DFT results

Compound & Symmetry & System & Functional & Result \\
\hline
InBN2 & P-4m2 & +1.5% biaxial strain in the (110) plane & r2SCAN+rVV10 & strain energy per atom 4.918 meV/atom; mean in-plane stress σ_∥ (positive = tensile) 5.293 GPa \\
Hf3TiBi2P2 & P3m1 & - & SG4 & DOS near E_F (about ±0.2 eV) 0.286 states/eV per atom \\